DFT results

* low-density a-InGaZnO4 (ρ = 5.53 g/cm³), O atom (bonded to 2 Ga and 1 Zn; 3.45 Å from the defect) at interstitial H (charge +1; as a hydroxyl; nearest metals Zn at 2.5 Å, Ga at 2.5 Å, Zn at 2.5 Å, Ga at 2.7 Å and Zn at 3.0 Å): r2SCAN (remark: such values missed their lab check; a learned potential made the glass) electric quadrupole coupling constant C_Q of the O-17 nucleus 5.39 MHz, quadrupole asymmetry parameter η 0.82
* 4H-SiC, Te substitutional on C (TeC), 4H polytype, quasi-cubic (k) C site, neutral, 1e20 defects/cm³, averaged over directions: PBEsol (partly with r2SCAN force constants) + T-matrix and Boltzmann transport (remark: the same calculation in r2SCAN missed its lab check; from a small supercell, whose images affect the defect strongly) loss of lattice thermal conductivity (LTC) at 300 K 71 %, additional thermal resistivity at 300 K 5.7 m K/kW
* Si_B–V_N complex in free-standing monolayer h-BN: rev-vdW-DF2 (remark: the conduction band edge is a weakly bound state; such values missed their lab check) (2+/+) CTL below the CBM 6.03 eV, (+/0) CTL below the CBM 4.04 eV, (0/−) CTL below the CBM 0.36 eV
* bixbyite In2O3 [Ia-3, No. 206], Zn substitutional on In (ZnIn), charge +1, spin 1, on the In site with 6 O at a mean 2.19 Å, about C2 symmetry, nucleus: Zn with 4 O at 1.97 to 2.11 Å, part of the defect, 2.6 Å from the atom with the most spin: r2SCAN on HSE06 geometries (remark: a lower, rearranged state exists; the isotropic part lacks core polarization) ⁶⁷Zn Fermi contact parameter a -21.6 MHz, axial hyperfine parameter b(⁶⁷Zn) (where A∥ = a + 2b) -1.18 MHz
* gas-phase reaction InH2(OiPr) → InH3 + Me2CO: ωB97M-V//PBE0-D3(BJ) (remark: not checked against measurements) heat of reaction at 298 K (ΔH, negative if exothermic) 81.7 kJ mol⁻¹, reaction free energy at 298 K and 1 bar 37 kJ mol⁻¹, reaction free energy at 500 K and 1 bar 6 kJ mol⁻¹, reaction free energy at 700 K and 1 bar -24 kJ mol⁻¹
* O⁺ fragment ion production via e⁻ + TiOCl → TiCl + O⁺ + 2e⁻ in the gas phase: CCSD(T)//ωB97X-D3(BJ) (remark: not checked against measurements; a large triples correction) thermochemical threshold at 0 K 20.72 eV
* SiH3Cl adsorbed on amorphous Al2O3 with 7.2 OH per nm², coverage 0.90 per nm², intact: r2SCAN+rVV10 (remark: one small patch, and a learned potential made the glass; the surface is metastable, as it has a lower form; a bond of the surface opens) deformation energy of the substrate 0.47 eV, energy cost of distorting the adsorbate from its free geometry to its adsorbed geometry 1.11 eV, interaction term of the adsorption energy, with adsorbate and surface in their deformed geometries -2.64 eV, nonlocal dispersion contribution to the adsorption energy -0.29 eV, change in zero-point energy upon adsorption 0.07 eV, highest harmonic wavenumber of the adsorbate 2264 cm^-1
* gaseous LuBr, name: lutetium monobromide: ωB97X-D3(BJ) zero-point energy E_ZP 0.015 eV, ω_e 246 cm^-1
* B at the (11-24)[1-100] symmetric tilt grain boundary in hcp Ru, one solute atom per 0.65 nm²: r2SCAN (remark: only its sign was checked against measurements; the host has moments that may be an artifact) Rice-Wang change in work of separation per solute atom, solute at its most stable site on either fracture surface (negative if embrittling) 0.36 eV, ΔW_sep (solute at its lowest-energy fracture-surface site) 0.09 J/m2
* amorphous SiO2 capped with amorphous Al2O3, O atom (bonded to 1 H at 1.00 Å and 2 Al at 1.77 to 1.80 Å; bonded to the added H; 1.2 Å into the amorphous Al2O3 from the interface) at interstitial H (charge +1; 0.4 Å into the amorphous Al2O3 from the interface) in a stack: HSE06 (remark: one small model of the interface) oxygen partial atomic charge (IAO scheme, ground state) -0.80 e
* wurtzite GaN [P6_3mc, No. 186], Sb substitutional on N (SbN), charge +1, spin 1/2, about C1 symmetry, nucleus: Ga with 4 N at 1.92 to 1.95 Å, 4.98 Å from the atom with the most spin: r2SCAN on HSE06 geometries (remark: the isotropic part lacks core polarization; in a test radical the isotropic part was over 25% off the all-electron value) isotropic hyperfine parameter a(⁶⁹Ga) 18.3 MHz, dipolar hyperfine coupling T(⁶⁹Ga) (A∥ = A_iso + 2T) 3.78 MHz
* Σ21 (4-21)[11-2] symmetric tilt grain boundary in bcc W: r2SCAN (remark: this method missed its lab check) excess energy of the grain boundary per unit area 2.845 J/m2, interfacial excess volume per unit area 0.33 angstrom